At the DFT (r2SCAN) level, In₂GaAlSb₄ (space group #115) (+1% [001] uniaxial strain) shows an energy relative to the unstrained cell of 0.521 meV/atom and a uniaxial stress, positive in tension of 0.528 GPa.

At the MACE-MPA-0 (machine-learned potential) level, TaW₅Mo₂ (space group #6) (+2% equibiaxial strain in (010)) shows an energy relative to the unstrained cell of 19.42 meV/atom and a mean in-plane stress, positive in tension of 9.177 GPa.

According to PET-MAD-S 1.6 (machine-learned potential), a 2D sheet of TaSe₂ (in-plane uniaxial ε = +2%, ⊥ shortest lattice translation, other dimensions kept constant) has an energy relative to the unstrained cell of 3.276 meV/atom and a uniaxial stress, positive in tension of 1.495 N/m.

At the MACE-MPA-0 (machine-learned potential) level, CaC2-type LaC₂ (-0.8% [001] uniaxial strain) shows an energy relative to the unstrained cell of 1.223 meV/atom and a uniaxial stress, positive in tension of -2.888 GPa.

According to DFT-PBE, TaTi3Si2Ge2 (space group Pmmm) (-1.5% biaxial strain in the (100) plane) has an energy relative to the unstrained cell of 4.644 meV/atom and a mean in-plane stress, positive in tension of -2.930 GPa.

At the PBEsol+D3 level, 2H-SnS₂ (space group #164) (+2% equibiaxial strain in (0001)) shows an energy relative to the unstrained cell of 7.568 meV/atom and a mean in-plane stress, positive in tension of 2.808 GPa.

At the DFT (LDA) level, In₃GaSbAs₃ (space group #160) (+0.5% equibiaxial strain in (0001)) shows an energy relative to the unstrained cell of 0.530 meV/atom and a mean in-plane stress, positive in tension of 0.609 GPa.

According to GFN1-xTB (tight binding), a 2D sheet of WMoS₄ (uniaxial strain of -1.5% in the sheet plane, transverse to the shortest primitive vector) has an energy relative to the unstrained cell of 2.075 meV/atom and a uniaxial stress, positive in tension of -1.494 N/m.

According to DFT-PBEsol, GeSi3O8 (space group C2) (-1% uniaxial strain along [001]) has an energy relative to the unstrained cell of 0.389 meV/atom and a uniaxial stress, positive in tension of -0.406 GPa.

According to SevenNet-0+D3(BJ) (machine-learned potential), ZrGeSi2O8 (space group I-4) (+0.75% biaxial strain in the (001) plane) has an energy relative to the unstrained cell of 1.307 meV/atom and a mean in-plane stress, positive in tension of 2.979 GPa.

According to DFT (LDA), TiF₂Br₂ (space group #65) (+2% equibiaxial strain in (010)) has an energy relative to the unstrained cell of 9.635 meV/atom and a mean in-plane stress, positive in tension of 3.192 GPa.

At the DFT-PBE level, PbGe₂Te₃ (space group #164) (+1% equibiaxial strain in (0001)) shows an energy relative to the unstrained cell of 1.305 meV/atom and a mean in-plane stress, positive in tension of 0.735 GPa.